| formula | case | method | remark | ⟨ε∞⟩ |
|---|---|---|---|---|
| polar orthorhombic (Pca21) Hf0.5Zr0.5O2 with Al on 6.25% of the cation sites and Cl on 3.12% of the anion sites | stress-free, one quasi-random Hf15Zr15Al2O62Cl2 cell | r²SCAN+rVV10 | not checked against measurements | 4.81 |
| tetragonal P42/nmc ZrO2 with La and W substituting 12.5% and 6.25% of the cations, respectively | σ = 0, single SQS configuration, Zr26La4W2O64 | r²SCAN+rVV10 | not checked against measurements; the tetragonal cell is distorted, and is tetragonal only on average; the cell is held, and may deform if free | 5.07 |
| monoclinic (P21/c) HfO2 with Mg on 3.12% of the cation sites and W on 3.12% of the cation sites | stress-free, one quasi-random Hf30MgWO64 cell | r²SCAN+rVV10 | not checked against measurements | 4.63 |
| Sc/V co-substituted Pca2₁ HfO2 (Sc on 6.25% of cation sites, V on 6.25% of cation sites) | σ = 0, single SQS configuration, Hf28Sc2V2O64 | r²SCAN+rVV10 | not checked against measurements | 4.99 |
| tetragonal P42/nmc HfO2 with Y and W substituting 6.25% and 3.12% of the cations, respectively | σ = 0, single SQS configuration, Hf29Y2WO64 | hybrid DFT (HSE06) | not checked against measurements; the tetragonal cell is distorted, and is tetragonal only on average | 4.43 |
| tetragonal (P42/nmc) Hf0.5Zr0.5O2 with Li on 6.25% of the cation sites and compensating vacancies on 4.69% of the O sites | stress-free, one quasi-random Hf15Zr15Li2O61 cell | DFT-LDA | not checked against measurements; the tetragonal cell is distorted, and is tetragonal only on average; the cell is held, and may deform if free; the atoms moved further after the cell was relaxed, which leaves some stress; nearer to cubic than to tetragonal | 5.15 |
| tetragonal (P42/nmc) HfO2 with K on 6.25% of the cation sites and compensating vacancies on 4.69% of the O sites | stress-free, one quasi-random Hf30K2O61 cell | DFT (r2SCAN) | not checked against measurements; the tetragonal cell is distorted, and is tetragonal only on average; the cell is held, and may deform if free | 4.55 |
| tetragonal P42/nmc Hf0.5Zr0.5O2 with La and P substituting 9.38% and 9.38% of the cations, respectively | σ = 0, single SQS configuration, Hf13Zr13La3P3O64 | r²SCAN+rVV10 | not checked against measurements; the tetragonal cell is distorted, and is tetragonal only on average | 4.65 |
| polar orthorhombic (Pca21) Hf0.5Zr0.5O2 with Y on 3.12% of the cation sites and F on 1.56% of the anion sites | stress-free, one quasi-random Zr16Hf15YO63F cell | hybrid DFT (HSE06) | not checked against measurements | 4.51 |
| monoclinic (P21/c) ZrO2 with Y on 6.25% of the cation sites and H on 3.12% of the anion sites | stress-free, one quasi-random Zr30Y2O62H2 cell | DFT (PBEsol) | not checked against measurements | 5.24 |
| Y/W co-substituted Pca2₁ HfO2 (Y on 12.5% of cation sites, W on 6.25% of cation sites) | σ = 0, single SQS configuration, Hf26Y4W2O64 | DFT-LDA | not checked against measurements | 5.25 |
| Sr/Mo co-substituted Pca2₁ HfO2 (Sr on 6.25% of cation sites, Mo on 6.25% of cation sites) | σ = 0, single SQS configuration, Hf28Sr2Mo2O64 | DFT (PBEsol) | not checked against measurements | 5.39 |
| Y/V co-substituted Pca2₁ HfO2 (Y on 6.25% of cation sites, V on 6.25% of cation sites) | σ = 0, single SQS configuration, Hf28Y2V2O64 | DFT-LDA | not checked against measurements | 5.46 |
| Pca2₁ HfO2 with 6.25% Y on cation sites and 3.12% H on anion sites | σ = 0, single SQS configuration, Hf30Y2O62H2 | hybrid DFT (HSE06) | not checked against measurements | 4.40 |
| tetragonal P42/nmc HfO2 with La and P substituting 6.25% and 6.25% of the cations, respectively | σ = 0, single SQS configuration, Hf28La2P2O64 | DFT (r2SCAN) | not checked against measurements; the tetragonal cell is distorted, and is tetragonal only on average; the cell is held, and may deform if free | 4.57 |
| Mg/Mo co-substituted Pca2₁ ZrO2 (Mg on 6.25% of cation sites, Mo on 6.25% of cation sites) | σ = 0, single SQS configuration, Zr28Mg2Mo2O64 | r²SCAN+rVV10 | not checked against measurements | 5.19 |
| tetragonal Hf0.25Zr0.75O2:Si (P42/nmc, Si at 3.12% of cations) | σ = 0, single SQS configuration, Zr24Hf7SiO64 | DFT (r2SCAN) | not checked against measurements; the tetragonal cell is distorted, and is tetragonal only on average | 4.92 |
| Mg-doped, O-deficient tetragonal Hf0.5Zr0.5O2 (P42/nmc) with Mg on 6.25% of cation sites and compensating vacancies on 3.12% of O sites | Hf15Zr15Mg2O62 SQS supercell, one configuration, matched to the polar phase's (111) plane at -2% biaxial strain, own lowest-energy orientation | DFT-LDA | not checked against measurements; the tetragonal cell is distorted, and is tetragonal only on average | 5.18 |
| P42/nmc tetragonal ZrO2:(Al,H), Al on 3.12% of cation sites, H on 1.56% of anion sites | σ = 0, single SQS configuration, Zr31AlO63H | DFT (r2SCAN) | not checked against measurements | 5.04 |
| tetragonal P42/nmc HfO2 with Y and V substituting 9.38% and 9.38% of the cations, respectively | σ = 0, single SQS configuration, Hf26Y3V3O64 | DFT (r2SCAN) | not checked against measurements; the tetragonal cell is distorted, and is tetragonal only on average; the cell is held, and may deform if free | 4.85 |